DFT results

gaseous Si(allyl)Cl3, name: (allyl)trichlorosilane; ωB97X-D3(BJ); largest Cl-Si-allyl angle 136 degrees